Computed values

amorphous In2O3, O atom (neighbours In at 2.16 Å (which has 5 O), In at 2.19 Å (5 O), In at 2.24 Å (5 O); 2.52 Å from the defect) at an O vacancy with one H 3.3 Å away (charge -1; as H on metal; the missing O was bonded to 3 In; the metals nearest to the vacant site are In at 1.4 Å, In at 1.9 Å, In at 2.3 Å, In at 3.1 Å and In at 3.8 Å) | r²SCAN ΔSCF (remark: not checked against measurements; a learned potential made the glass; metals trap two of the electrons, and in HSE06 such forms are almost never as stable as charge +1; without the cell's charged background, about 0.2 eV higher per unit of positive charge) | O 1s BE shift vs. mean O BE of the defect-free film -1.20 eV
amorphous phase of InGaZnO4 (270 K/ps quench), O atom (of a hydroxyl; neighbours In at 2.15 Å (which has 5 O), Zn at 2.30 Å (5 O), In at 2.42 Å (5 O); H at 0.974 Å; 0.97 Å from the defect) at interstitial H (charge +1; as a hydroxyl; nearest metals Zn at 2.6 Å, In at 2.6 Å, In at 2.7 Å, Zn at 2.9 Å and Ga at 3.2 Å) | HSE06 ΔSCF on r²SCAN geometries (remark: a learned potential made the glass; includes a lasting rearrangement of the glass; without the cell's charged background, about 0.2 eV higher per unit of positive charge) | O 1s BE shift vs. mean O BE of the defect-free film 1.19 eV
Al2O3 on Ge(001), O atom (bonded to 4 Al at 1.79 to 2.08 Å; 2.5 Å from the defect's centre; 2.9 Å into the amorphous Al2O3 from the interface) at an O vacancy (charge +2; 3.5 Å into the amorphous Al2O3 from the interface) in a stack | PBEsol ΔSCF on HSE06 geometries (remark: atoms' shifts narrowly missed their lab check; one small model of the interface; includes a wider rearrangement of the stack) | O 1s binding energy shift with respect to the same atom without the defect 2.24 eV | initial-state contribution to the O 1s core-level shift relative to the same atom without the defect 2.46 eV | ΔEB^final(O 1s), screening term only, vs. the same atom without the defect -0.22 eV
amorphous SiO2 on the (001) surface of β-Ga2O3, O atom (bonded to 2 Si at 1.60 to 1.64 Å with an angle of 118°; 1.5 Å into the amorphous SiO2 from the interface) in a stack | HSE06 ΔSCF (remark: atoms' shifts narrowly missed their lab check; one small model of the interface; includes this model's interface dipole) | EB(O 1s) − mean EB(O 1s, β-Ga2O3 interior) 0.84 eV
all-amorphous HfO2-on-InGaZn4O7 stack, O atom (bonded to 1 Ga at 1.80 Å and 2 Zn at 1.91 to 2.00 Å; 0.8 Å from the defect's centre; 2.6 Å into the amorphous InGaZn4O7 from the interface) at an O vacancy (charge +2; 2.0 Å into the amorphous InGaZn4O7 from the interface) in a stack | PBEsol ΔSCF on HSE06 geometries (remark: atoms' shifts narrowly missed their lab check; one small model of the interface; includes a wider rearrangement of the stack; atoms move off their sites) | O 1s binding energy shift relative to the average inside the defect-free amorphous InGaZn4O7 0.61 eV | initial-state contribution to the O 1s core-level shift relative to the mean line position inside defect-free amorphous InGaZn4O7 0.35 eV | final-state contribution to the O 1s core-level shift relative to the mean line inside defect-free amorphous InGaZn4O7 0.26 eV
hydroxyl-covered monoclinic ZrO2(-111) with a bridging OH density of 4.5 × 10¹⁴ cm⁻², O atom (bonded to C, and to Zr of the surface) of intact adsorbed MeCHO, surface coverage 0.75 nm⁻² | r²SCAN ΔSCF on r²SCAN+rVV10 geometries (remark: not checked against measurements; a bond of the surface opens) | core-level O 1s binding-energy shift (relative to O bonded to C in gaseous MeCHO) -3.00 eV | initial-state part of the O 1s shift (relative to O bonded to C in gaseous MeCHO) -0.81 eV | final-state (screening) part of the O 1s shift (relative to O bonded to C in gaseous MeCHO) -2.19 eV
am-Ga2O3, O atom (neighbours Ga at 1.86 Å (which has 5 O), Ga at 1.86 Å (4 O), Ga at 1.89 Å (5 O)), pristine, quenched model 8 | LAK ΔSCF on r²SCAN geometries (remark: not checked against measurements; a learned potential made the glass) | O 1s BE shift vs. mean O BE of the defect-free film -0.19 eV
bare θ-TaN(0001), ending in Ta, O atom (in C2H5O; bonded to C, and to 3 Ta of the surface) of reacted EtOH (split into C2H5O (on Ta) and H (on Ta)), surface coverage 1.12 nm⁻² | RPBE ΔSCF on r²SCAN+rVV10 geometries (remark: not checked against measurements; the surface is metastable, as it has a lower form; other products may be lower) | core-level O 1s binding-energy shift (relative to O bonded to H and C in gaseous EtOH, after adding the adsorbate-free surface's work function) -1.25 eV
HfO2/SiO2/Si0.75Ge0.25(001) (channel strained to Si), O atom (bonded to 2 Si at 1.59 to 1.66 Å with an angle of 150°; 2.5 Å from the defect's centre; 1.0 Å into the amorphous SiO2 from the Si0.75Ge0.25/SiO2 interface at the channel's upper face) at an O vacancy with added F (charge -1; 0.6 Å into the amorphous SiO2 from the Si0.75Ge0.25/SiO2 interface at the channel's upper face) in a stack | PBEsol ΔSCF on HSE06 geometries (remark: atoms' shifts narrowly missed their lab check; one small model of the interface; the alloy is an ordered stand-in) | O 1s binding energy shift with respect to the average peak position within the amorphous SiO2 on top of the channel without the defect -0.91 eV | O 1s initial-state shift relative to the mean line in the amorphous SiO2 atop the channel, without the defect -0.33 eV | final-state (screening) part of the O 1s shift relative to the mean line inside the amorphous SiO2 on the channel's upper face without the defect -0.58 eV
a-SiO2/a-InGaZnO4 stack (model 2), O atom (bonded to 1 H at 0.99 Å, 1 Zn at 1.98 Å and 1 In at 2.01 Å; bonded to the added H; 0.9 Å into the amorphous InGaZnO4 from the interface) at a Ga vacancy with added H (charge 0; 1.3 Å into the amorphous InGaZnO4 from the interface) in a stack | r²SCAN ΔSCF on HSE06 geometries (remark: atoms' shifts narrowly missed their lab check; one small model of the interface; includes a wider rearrangement of the stack; atoms move off their sites) | O 1s binding energy shift relative to the average inside the defect-free amorphous InGaZnO4 0.64 eV
bare, unpassivated (10-10) GaN, O atom (bonded to O, and to N of the surface) of intact adsorbed O2, surface coverage 1.01 nm⁻² | PBEsol ΔSCF on r²SCAN+rVV10 geometries (remark: not checked against measurements; less sure, as electrons probably drifted into a level that the hole pulls down) | O 1s CLS relative to O coordinated to 2 H in an isolated H2O molecule -1.73 eV
all-amorphous Al2O3-on-InGa3Zn2O8 stack, O atom (bonded to 1 H at 0.98 Å and 2 Al at 1.78 to 1.87 Å; bonded to the added H; 2.4 Å into the amorphous Al2O3 from the interface) at an O vacancy with added 2 H (charge +4; 1.1 Å into the amorphous Al2O3 from the interface) in a stack | r²SCAN ΔSCF on HSE06 geometries (remark: atoms' shifts narrowly missed their lab check; one small model of the interface; includes a wider rearrangement of the stack; an unsure alignment; atoms move off their sites; the passivant doesn't stay bonded at the defect) | O 1s binding energy shift relative to the average inside the defect-free amorphous Al2O3 3.38 eV